Mn4Ga4AlIn3 (Imm2) was studied in GGA-PBEsol (remark: not the ground state), where its mixing energy relative to MnGaAl and MnGaIn in the Amm2 structure equals 14.61 meV per atom, its Poisson's ratio from the Hill-averaged bulk and shear moduli equals 0.222, its longitudinal acoustic velocity (polycrystalline average) equals 4.917 km/s, its v$_t$ (polycrystal) equals 2.940 km/s and its Θ$_D$ (elastic) equals 375.4 K.